First-principles data

WAl₅ [#182], W(Al) defect, Wyckoff multiplicity 2, site symmetry 3.2, lowest such configuration found / r²SCAN / ΔV_rel, 216-site supercell: -0.2 Å^3
bixbyite indium oxide, (F(O)–Mg(In)) defect complex, lowest-energy structure taken separately for each charge / HSE (remark: not checked against measurements) / Ω_rel at q = 0: -3.2 Å^3 / lower bound over defect orientations of the formation energy change per unit tensile biaxial strain in the (001) plane, defect charge 0: 30 meV/% / largest (most positive or least negative) strain derivative of the formation energy among defect orientations, (001) biaxial tension, q = 0: 39 meV/% / strain sensitivity of the defect formation energy under [110] uniaxial tensile stress, signed minimum over orientations (q = 0): 4 meV/% / strain sensitivity of the defect formation energy under [110] uniaxial tensile stress, signed maximum over orientations (q = 0): 22 meV/%
ferroelectric orthorhombic hafnium oxide, (Mg(Hf)–N(O)) defect complex, lowest-energy structure taken separately for each charge / HSE (remark: not checked against measurements) / relaxation volume of the defect with charge +2, electron chemical potential at the VBM: 3.7 Å^3 / relaxation volume ΔV_rel of the +2 charge state, Fermi energy at the conduction band edge: 6.5 Å^3
cubic Y2O3 [Ia-3], interstitial Si, in the lowest form on its migration path / HSE (remark: not checked against measurements) / relaxation volume of the defect with charge +4, electron chemical potential at the VBM: 22.0 Å^3 / relaxation volume ΔV_rel of the +4 charge state, Fermi energy at the conduction band edge: 40.6 Å^3
RhSi [P213], interstitial O / r²SCAN / ΔV_rel, 216-site supercell: 13.6 Å^3 / shortest defect–Si distance: 1.72 angstrom / Bader net charge of the oxygen atom forming the defect: -1.59 e
β-Si3N4 [P63/m], Si on N's site, in its lowest form at each charge / r²SCAN (remark: not checked against measurements) / relaxation volume of the defect with charge +1, electron chemical potential at the VBM: 15.6 Å^3 / relaxation volume ΔV_rel of the +1 charge state, Fermi energy at the conduction band edge: 17.9 Å^3 / ∂E^f/∂ε_biax, (001) plane, tensile ε > 0, q = +1, E_F = VBM: -669 meV/% / formation energy change per unit tensile strain under [100] uniaxial stress, q = +1, E_F at the valence band maximum: -193 meV/%
rocksalt zirconium nitride, (S(N)–Va(N)) defect complex, lowest-energy structure on the migration pathway / r²SCAN (remark: a rival form or path lies close; not checked against measurements) / defect relaxation volume: 11.5 Å^3
hcp Ru [P63/mmc], Ta on Ru's site / GGA-PBEsol (remark: this method missed its lab check) / defect relaxation volume: 4.0 Å^3 / slope of the defect formation energy versus biaxial strain in the (001) plane (tensile positive): -103 meV/% / formation energy change per unit tensile strain under [100] uniaxial stress: -38 meV/%
HfSiO₄ (hafnium silicate) [#141], Naᵢ defect, lowest-energy structure on the migration pathway / GGA-PBEsol (remark: not checked against measurements) / relaxation volume of the defect with charge +1, electron chemical potential at the VBM: 7.8 Å^3 / relaxation volume ΔV_rel of the +1 charge state, Fermi energy at the conduction band edge: 11.5 Å^3
α-tantalum, Ge(Ta) defect / GGA-PBEsol (remark: this method missed its lab check) / defect relaxation volume: -2.7 Å^3 / slope of the defect formation energy versus biaxial strain in the (110) plane (tensile positive): 33 meV/% / formation energy change per unit tensile strain under [100] uniaxial stress: 9 meV/%
Au (gold), Mo(Au) defect / GGA-PBEsol (remark: this method missed its lab check) / defect relaxation volume: -0.7 Å^3 / slope of the defect formation energy versus biaxial strain in the (111) plane (tensile positive): 5 meV/% / formation energy change per unit tensile strain under [100] uniaxial stress: 1 meV/%
InGaZnO₄ (IGZO) [#10], (Li(Zn)–Va(O)) defect complex, cation-ordered structure, lowest-energy configuration for each charge state / DD-r²SCAN (remark: not checked against measurements) / relaxation volume of the defect with charge -1, electron chemical potential at the VBM: -4.1 Å^3 / relaxation volume ΔV_rel of the -1 charge state, Fermi energy at the conduction band edge: -7.7 Å^3 / ∂E^f/∂ε_biax, (001) plane, tensile ε > 0, q = -1, E_F = VBM: 11 meV/% / formation energy change per unit tensile strain under [100] uniaxial stress, q = -1, E_F at the valence band maximum: 22 meV/%
Al₃Ti (titanium trialuminide) [#139], Ti(Al) defect, Al sublattice 4d, Strukturbericht D0_22 / r²SCAN / ΔV_rel, 256-site supercell: 3.9 Å^3 / shortest defect–Al distance: 2.73 angstrom / Bader net charge of the titanium atom forming the defect: 0.82 e
NiSi (nickel monosilicide) [#62], B bound to the Ni vacancy, B coordinated by 4 Si and 1 Ni / r²SCAN (remark: rough, from a coarse k-mesh) / defect relaxation volume: 1.5 Å^3
CsCl-type ruthenium aluminide, Li(Al) defect / RPBE (remark: not checked against measurements) / defect relaxation volume: -1.2 Å^3 / slope of the defect formation energy versus biaxial strain in the (001) plane (tensile positive): 15 meV/% / formation energy change per unit tensile strain under [100] uniaxial stress: 5 meV/%
beta-gallium oxide, (Ge(Ga)–Oᵢ) defect complex, lowest-energy structure taken separately for each charge / DD-r²SCAN (remark: not checked against measurements) / relaxation volume of the defect with charge +1, electron chemical potential at the VBM: 6.8 Å^3 / relaxation volume ΔV_rel of the +1 charge state, Fermi energy at the conduction band edge: 14.0 Å^3 / ∂E^f/∂ε_biax, (001) plane, tensile ε > 0, q = +1, E_F = VBM: -114 meV/% / formation energy change per unit tensile strain under [100] uniaxial stress, q = +1, E_F at the valence band maximum: 25 meV/%